Calculated properties

GeSiN₂O (space group P1), P1-ordered, unlike-pair fraction 52% by PW91 (remark: doubtful: it includes the strain energy of another functional's geometry) → energy of formation -1.01 eV per atom
B2 TaRu (space group Pm-3m) by MACE-MPA-0 (machine-learned potential) → energy of formation -0.28 eV per atom